Zr3CBiN (No. 164) | DFT (r2SCAN) | resistivity times mean free path along worst axis 26.9 ×10⁻¹⁶ Ω m²
WFe2Si (No. 123) | DFT (r2SCAN) | resistivity times mean free path along worst axis 31.7 ×10⁻¹⁶ Ω m²
CuIrGe4 (No. 140) | DFT (r2SCAN) | resistivity times mean free path along worst axis 83.3 ×10⁻¹⁶ Ω m²
Cu2Au3Zn2 (C2/m) | DFT (r2SCAN) | resistivity times mean free path along worst axis 12.4 ×10⁻¹⁶ Ω m²
Sc2Cu2Ge3 (Cmcm) | DFT (r2SCAN) | resistivity times mean free path along worst axis 73.3 ×10⁻¹⁶ Ω m²
Au6Y2Ca (No. 191) | DFT (r2SCAN) | resistivity times mean free path along worst axis 20.7 ×10⁻¹⁶ Ω m²
CoPdSe4 (P2/m) | r2SCAN+rVV10 | resistivity times mean free path along worst axis 41.0 ×10⁻¹⁶ Ω m²
Ca2Ni7ZnAs3 (I-4m2) | DFT (r2SCAN) | resistivity times mean free path along worst axis 140 ×10⁻¹⁶ Ω m² | spin polarisation of current 24 %
Pt6Pd5Mg (No. 71) | DFT (r2SCAN) | resistivity times mean free path along worst axis 9.68 ×10⁻¹⁶ Ω m²
Al2RuZr6 (No. 189) | DFT (r2SCAN) | resistivity times mean free path along worst axis 24.3 ×10⁻¹⁶ Ω m²
Pd4Zr2HfSb4 (No. 6) | DFT (r2SCAN) | resistivity times mean free path along worst axis 189 ×10⁻¹⁶ Ω m²
Pd15Mg4Sb (No. 123) | DFT (r2SCAN) | resistivity times mean free path along worst axis 17.6 ×10⁻¹⁶ Ω m²
PtIr2Ca8 (No. 8) | DFT (r2SCAN) | resistivity times mean free path along worst axis 36.2 ×10⁻¹⁶ Ω m²
Mn3HfB2 (No. 191) | DFT (r2SCAN) | resistivity times mean free path along worst axis 18.5 ×10⁻¹⁶ Ω m² | spin polarisation of current 41 %
Hf6O (R-3) | DFT (r2SCAN) | resistivity times mean free path along worst axis 48.1 ×10⁻¹⁶ Ω m²
Ga5Ag3Sr2 (No. 72) | DFT (r2SCAN) | resistivity times mean free path along worst axis 21.6 ×10⁻¹⁶ Ω m²
Cu2PdTi (No. 59) | DFT (r2SCAN) | resistivity times mean free path along worst axis 19.5 ×10⁻¹⁶ Ω m²
Ca2Pt2InSn3 (Cm) | DFT (r2SCAN) | resistivity times mean free path along worst axis 25.0 ×10⁻¹⁶ Ω m²
Zr3CNS (No. 164) | DFT (r2SCAN) | resistivity times mean free path along worst axis 27.8 ×10⁻¹⁶ Ω m²
Nb4WIr5 (P4/mmm) | DFT (r2SCAN) | resistivity times mean free path along worst axis 9.59 ×10⁻¹⁶ Ω m²
Au3CuCa (No. 107) | DFT (r2SCAN) | resistivity times mean free path along worst axis 16.8 ×10⁻¹⁶ Ω m²
CaPdIn (Pnma) | DFT (r2SCAN) | resistivity times mean free path along worst axis 24.7 ×10⁻¹⁶ Ω m²
LaZr4N6 (Cmcm) | DFT (r2SCAN) | resistivity times mean free path along worst axis 104 ×10⁻¹⁶ Ω m²
Ga3MgSc (No. 63) | DFT (r2SCAN) | resistivity times mean free path along worst axis 69.6 ×10⁻¹⁶ Ω m²